DFT results

According to r²SCAN, MnP-type MoAs (210) [Pnma] has a work function of 4.53 eV.

According to r²SCAN, the (20-25) surface of Lu2OsAl3 [R-3m] has a work function of 3.69 eV.